Formula	System	Method	Remark	EA [eV]
indium monosulfide	2D sheet, uniaxial strain εyy = -1.5%, y in-plane and ⊥ shortest lattice vector	GGA-PBE	-	4.61
GeBiSbTe4	sheet	r²SCAN	doubtful	4.65
ZrTiSn2S8	sheet, +4% biaxial strain in its plane	GGA-PBE	-	6.32
InGaTe2	sheet	GGA-PBE	doubtful	4.15
Se1 Te1 W1	2D sheet, uniaxial strain of +1.5% parallel to the shortest primitive vector	HSE06@PBE	doubtful	3.52
Bi1 Sb1 Se3	2D sheet	HSEsol	-	5.09
vanadium diselenide	2D sheet, biaxially strained in plane by +1%	GGA-PBEsol	-	5.47
ordered GaTe0.5Se0.5	2D sheet	GGA-PBE	doubtful	3.86
ordered WS0.5Se1.5	2D sheet, ΔL/L0 = +3% along the in-plane direction orthogonal to a shortest lattice vector, other dimensions clamped	GGA-PBE	doubtful	3.72
Al4 S1 Se2 Te1	2D sheet, uniaxial strain εyy = +2%, y in-plane and ⊥ shortest lattice vector	GGA-PBEsol	doubtful	3.91
HfSnS4	sheet, on the lattice of HfSnSe4	HSE06	-	6.08
gallium selenide	2D sheet	GGA-PBEsol	-	3.78
MoTe2	sheet, +0.5% biaxial strain in its plane	LDA	-	4.00
Lu1 S2 Se2 Ta1	2D sheet, biaxially strained in plane by +0.5%	RPBE	doubtful	5.61
titanium disulfide	2D sheet, in the unit cell of TiSe2	WC	-	5.66
tungsten ditelluride	2D sheet, biaxially strained in plane by +2%	WC	-	3.77
indium monoselenide	2D sheet	PBE0@PBE	-	3.01
Bi1 S6 Sb3	2D sheet	PW91	-	5.07
SnS2	sheet, +1% biaxial strain in its plane	TPSS	-	5.24
Bi2S3	sheet, +3% uniaxial strain along a shortest lattice vector	LDA	-	5.66
S1 Se1 Sn1	2D sheet	r²SCAN	doubtful	5.73
NiO8Cl2	sheet	PBEsol+U	-	4.71
Sb2 Se1 Te2	2D sheet, biaxially strained in plane by +2%	GGA-PBE	-	4.26
GeBi2Te4	sheet, -1% uniaxial strain along a shortest lattice vector	HSE06	-	4.01